Q: What does r²SCAN+rVV10 give for AuSbSe (Cm) (at 300 K)?
A: The cubic-to-harmonic force ratio in percent at classical thermal displacements is 21, the four-phonon scattering as a percentage of all scattering of heat-carrying phonons is 13 and the percentage of κ_lat carried by phonon coherences is 1.